First-principles data

DFT-HSE06 predicts that a tin dopant on an arsenic site (Sn_As) (4-fold site) in Ba3PAs (Cmmm) (1 of 6 replaced) has a substitution energy of 1.69 eV.

DFT-HSE06 predicts that a silver dopant on a copper site (Ag_Cu) in Ba2CuO4 (I4/mmm) (1 of 5 replaced) (remark: doubtful: the cells may differ in a second way, such as a distortion that only some of them made, so their differences needn't come from the stated change) has a substitution energy of 0.83 eV.

r²SCAN+D3(BJ) predicts that Pt substituting for Sb in Sb2Se2Te (R-3m) (1 in 26) has a substitution energy of 0.57 eV.

DFT-PBEsol predicts that a tungsten dopant on a hafnium site (W_Hf) in Hf6Zr2N (Fm-3m) (1 of 24 replaced) has a substitution energy of 1.20 eV.

DFT-HSE06 gives a selenium dopant on a tellurium site (Se_Te) in Zr6CuTe2 (P31m) (1 of 12 replaced) a substitution energy of -0.39 eV.

DFT-HSE06 predicts that a titanium dopant on a zirconium site (Ti_Zr) in Zr2PtSi2 (C2/m) (1 of 14 replaced) has a substitution energy of 0.81 eV.

PET-OMat-S (machine-learned potential) gives a silver dopant on a germanium site (Ag_Ge) in GeBi2Te4 (R-3m) (1 of 4 replaced) (remark: doubtful: it includes the strain energy of another functional's geometry) a substitution energy of 0.17 eV.

DFT-PBEsol predicts that a strontium dopant on a barium site (Sr_Ba) in Ba2Pd4CuSn3 (P-4m2) (1 of 8 replaced) has a substitution energy of -0.07 eV.

vdW-DF3-opt1 predicts that a zinc dopant on a gold site (Zn_Au) in BaAu (Pnma) (1 of 16 replaced) (remark: doubtful: it includes the strain energy of another functional's geometry) has a substitution energy of 1.10 eV.

PET-OMat-S (machine-learned potential) gives substitutional Na on the Co site in D019 Co₃Mo (P6₃/mmc) (1 in 18) a substitution energy of 3.92 eV.

DFT-HSE06 gives a ruthenium dopant on a gallium site (Ru_Ga) in chalcopyrite silver gallium sulfide (1 of 10 replaced) a substitution energy of 2.77 eV.

DFT-PBEsol gives a bismuth dopant on a germanium site (Bi_Ge) in wurtzstannite Cu2HgGeS4 (1 of 4 replaced) a substitution energy of 1.38 eV.